Within TM, the (111) surface of Fe3Sn [Pm-3m] (6.5 Å film) is found to have a DOS within ~0.2 eV of E_F of 0.583 states/eV per atom, a spin polarization around the Fermi energy of -27.28 % and a maximum atom-resolved spin moment of 2.378 Bohr magnetons.

Within r²SCAN+rVV10, the neutral Sn vacancy (site 2 of 2) in Li2SnS3 [C2/c] (24-site supercell) is found to have a net spin magnetic moment per cell of 4 Bohr magnetons and a maximum atom-resolved spin moment of 0.434 Bohr magnetons.

InSbTe3 [Pnma] was studied in r²SCAN+D3(BJ), where its cell volume per atom equals 35.0 Å^3/atom.

Within HSE, a (110)-oriented surface of PbZrO3 [P21/c] (thickness t = 8.7 Å) is found to have a surface energy σ of 0.77 J m⁻².